First-principles data

We ran r2SCAN+rVV10 on ScCl (R-3m) and found that its photon-energy span of the optically clear window above the lowest-lying plasmon mode is 0.32 eV, its width of the hyperbolic energy window is 0.18 eV, its C* is 10, its L* is 65, its CIE a* is -6 and its CIE b* is 8.
When NaHgCl (P4/nmm) is calculated with r2SCAN+rVV10, the photon-energy span of the optically clear window above the lowest-lying plasmon mode is 0.00 eV, the width of the hyperbolic energy window is 1.39 eV, the C* is 4, the L* is 73, the CIE a* is -4 and the CIE b* is -2.
When Sr3Cu2O4Br2 (I4/mmm) is calculated with DFT-r2SCAN, the photon-energy span of the optically clear window above the lowest-lying plasmon mode is 0.00 eV, the width of the hyperbolic energy window is 1.14 eV, the C* is 7, the L* is 36, the CIE a* is 0.00 and the CIE b* is 7.
We ran DFT-r2SCAN on Li9Cu4Cl7 (Cmmm) and found that its photon-energy span of the optically clear window above the lowest-lying plasmon mode is 0.00 eV, its width of the hyperbolic energy window is 1.44 eV, its C* is 17, its L* is 67, its CIE a* is -3 and its CIE b* is 17.
We ran DFT-r2SCAN on Li5Pt3B (P-62m) and found that its photon-energy span of the optically clear window above the lowest-lying plasmon mode is 0.17 eV, its width of the hyperbolic energy window is 0.18 eV, its C* is 12, its L* is 76, its CIE a* is -4 and its CIE b* is 11.
We ran DFT-r2SCAN on CaPdP (P-6m2) and found that its photon-energy span of the optically clear window above the lowest-lying plasmon mode is 0.00 eV, its width of the hyperbolic energy window is 0.62 eV, its C* is 2, its L* is 72, its CIE a* is 0.00 and its CIE b* is 2.
When Mg3Pd3Sn2Ge (Imm2) is calculated with DFT-r2SCAN, the photon-energy span of the optically clear window above the lowest-lying plasmon mode is 0.00 eV, the width of the hyperbolic energy window is 0.00 eV, the C* is 52, the L* is 93, the CIE a* is -13 and the CIE b* is 50.
We ran DFT-r2SCAN on Ba2TiNbO6 (Fm-3m) and found that its photon-energy span of the optically clear window above the lowest-lying plasmon mode is 2.49 eV, its width of the hyperbolic energy window is 0.00 eV, its C* is 16, its L* is 31, its CIE a* is -4 and its CIE b* is -16.
When CaPdAs (Pnma) is calculated with DFT-r2SCAN, the photon-energy span of the optically clear window above the lowest-lying plasmon mode is 0.00 eV, the width of the hyperbolic energy window is 0.00 eV, the C* is 16, the L* is 56, the CIE a* is -3 and the CIE b* is -16.
We ran DFT-r2SCAN on Li3MgPt2Ge2 (R3m) and found that its photon-energy span of the optically clear window above the lowest-lying plasmon mode is 0.00 eV, its width of the hyperbolic energy window is 0.00 eV, its C* is 63, its L* is 84, its CIE a* is 2 and its CIE b* is 63.
When CaNbO3 (Imma) is calculated with DFT-r2SCAN, the photon-energy span of the optically clear window above the lowest-lying plasmon mode is 2.67 eV, the width of the hyperbolic energy window is 0.00 eV, the C* is 50, the L* is 41, the CIE a* is 42 and the CIE b* is 27.
When Cs2AgBr4 (I4/mmm) is calculated with DFT-r2SCAN, the photon-energy span of the optically clear window above the lowest-lying plasmon mode is 0.00 eV, the width of the hyperbolic energy window is 0.57 eV, the C* is 8, the L* is 34, the CIE a* is -4 and the CIE b* is -7.
When Ta4N5 (I4/m) is calculated with DFT-r2SCAN, the photon-energy span of the optically clear window above the lowest-lying plasmon mode is 0.00 eV, the width of the hyperbolic energy window is 0.81 eV, the C* is 8, the L* is 85, the CIE b* is 8 and the lowest of the three principal plasma energies is 2.97 eV.
When SrCaCu2O4 (P4/mmm) is calculated with DFT-r2SCAN, the photon-energy span of the optically clear window above the lowest-lying plasmon mode is 0.00 eV, the width of the hyperbolic energy window is 1.64 eV, the C* is 22, the L* is 53, the CIE a* is 21 and the CIE b* is 8.
When BaSb2Te5 (P4/mmm) is calculated with DFT-r2SCAN, the photon-energy span of the optically clear window above the lowest-lying plasmon mode is 0.53 eV, the width of the hyperbolic energy window is 0.00 eV, the C* is 2, the L* is 96, the CIE a* is -1 and the CIE b* is 2.
We ran r2SCAN+rVV10 on ZrSF (Pmmn) and found that its photon-energy span of the optically clear window above the lowest-lying plasmon mode is 1.13 eV, its width of the hyperbolic energy window is 2.57 eV, its C* is 8, its L* is 71, its CIE a* is -4 and its CIE b* is 6.